Computed values

HfMn (P-6m2, no. 187) was studied in GGA-PBEsol (remark: not the ground state), where its cell volume per atom equals 17.4 Å³/atom. Y₂AlCoO₆ (P-6m2, no. 187) was studied in MACE-MPA-0 (machine-learned potential) (remark: not the ground state), where its lowest optical phonon frequency at Γ (imaginary shown as negative) equals 79.34 1/cm. Within r2SCAN meta-GGA, InGaAlP₃ (Cm, no. 8) (uniaxial strain ∥ [010]: -3%) is found to have a cell volume per atom of 21.6 Å³/atom. Within PBEsol+D3(BJ), Bi₂Te₂S (R-3m, no. 166) ((0001)-plane biaxial strain: +1.2%) (remark: without LO-TO splitting) is found to have a highest Γ-point phonon frequency of 195 1/cm.